[HISS] ZrHfO4 (space group Pc), Ga dopant on a Hf site adjacent to an O-site vacancy, on the O sublattice with 2 Hf and 1 Zr neighbours, average bond length 2.11 Å, total magnetization 1 μB for q = 0 and 0 μB for q = -1 (remark: one charge is never the lowest (negative U); one vibration describes it poorly; the host also self-traps holes; such barriers missed their lab check, and real ones can be far lower): classical activation energy for hole capture at charge -1, from the CC diagram = 1.41 eV, Marcus barrier height for hole trapping at the defect with charge -1 = 0.69 eV
[HISS] A-La2O3, Ni dopant on a La site, total magnetization (μB): 5 for q = +2, 4 for q = +1 (remark: the same atoms are lower as another defect; the spin is unsure; the host also self-traps holes; such barriers missed their lab check, and real ones can be far lower): classical activation energy for hole capture at charge +1, from the CC diagram = 0.00 eV, Marcus barrier height for hole trapping at the defect with charge +1 = 0.00 eV
[r²SCAN] monoclinic HfO2, interstitial W, total magnetization (μB): 1 for q = +3, 0 for q = +2 (remark: the host also self-traps holes; such barriers missed their lab check, and real ones can be far lower): classical activation energy for hole capture at charge +2, from the CC diagram = 0.75 eV, Marcus barrier height for hole trapping at the defect with charge +2 = 0.79 eV
[DD-r²SCAN] anatase (TiO2), Co dopant on a Ti site, M_tot = 3 μ_B at q = +2, M_tot = 2 μ_B at q = +1, metastable state at q = +1 (remark: the same atoms are lower as another defect; the spin is unsure; the carrier changes its orbital on the way; from an extrapolated curve; such barriers missed their lab check, and real ones can be far lower): classical electron trapping barrier from configuration-coordinate potential energy curves, defect charge +2 before capture = 1.29 eV
[HISS] monoclinic ZrO2 (space group P21/c), C dopant on an O site, on O bonded to 4 Zr at 2.21 Å on average, magnetization 1 μB per cell at charge +1 and 0 μB per cell at charge 0, not the lowest-energy form at charge +1 (remark: one charge is never the lowest (negative U); such barriers missed their lab check, and real ones can be far lower): classical electron trapping barrier from configuration-coordinate potential energy curves, defect charge +1 before capture = 0.46 eV, E_b (Marcus), electron capture, q = +1 = 0.37 eV
[r²SCAN] GaN, interstitial Fe, total magnetization (μB): 4 for q = +2, 3 for q = +1 (remark: the carrier changes its orbital on the way; a real capture probably passes through an excited state; from an extrapolated curve; such barriers missed their lab check, and real ones can be far lower): classical electron trapping barrier from configuration-coordinate potential energy curves, defect charge +2 before capture = 0.09 eV
[HSE06] corundum (Al2O3), Re dopant on an Al site, total magnetization (μB): 1 for q = -1, 0 for q = -2 (remark: such barriers missed their lab check, and real ones can be far lower): classical electron trapping barrier from configuration-coordinate potential energy curves, defect charge -1 before capture = 0.01 eV, E_b (Marcus), electron capture, q = -1 = 0.01 eV
[HSE06] Si, substitutional N adjacent to interstitial Ni, total magnetization (μB): 1 for q = 0, 0 for q = -1 (remark: from an extrapolated curve; such barriers missed their lab check, and real ones can be far lower): classical activation energy for hole capture at charge -1, from the CC diagram = 0.30 eV
[r²SCAN] AlN, Pt dopant on an Al site, total magnetization (μB): 3 for q = 0, 2 for q = -1 (remark: from an extrapolated curve; such barriers missed their lab check, and real ones can be far lower): classical electron trapping barrier from configuration-coordinate potential energy curves, defect charge 0 before capture = 1.79 eV
[DD-r²SCAN] α-quartz SiO2, Al dopant on a Si site adjacent to interstitial H, total magnetization (μB): 0 for q = 0, 1 for q = -1 (remark: one charge is never the lowest (negative U); one vibration describes it poorly; the carrier changes its orbital on the way; from an extrapolated curve; such barriers missed their lab check, and real ones can be far lower): classical electron trapping barrier from configuration-coordinate potential energy curves, defect charge 0 before capture = 0.62 eV, E_b (Marcus), electron capture, q = 0 = 0.60 eV
[HSE06] 4H-SiC (space group P63mc), C on Si's site next to F on C's site, on the hexagonal site of Si and the quasi-cubic site of C, net spin 1 μB at charge 0 and 0 μB at charge -1 (remark: from an extrapolated curve; such barriers missed their lab check, and real ones can be far lower): classical activation energy for hole capture at charge -1, from the CC diagram = 1.36 eV
[HISS] β-Ga2O3 (space group C2/m), Br dopant on an O site, O site in a shell of 3 Ga, mean radius 1.91 Å, charge states +3 and +2 with net moments of 0 μB and 1 μB respectively (remark: one charge is never the lowest (negative U); one vibration describes it poorly; from an extrapolated curve; such barriers missed their lab check, and real ones can be far lower): classical electron trapping barrier from configuration-coordinate potential energy curves, defect charge +3 before capture = 0.25 eV, E_b (Marcus), electron capture, q = +3 = 0.12 eV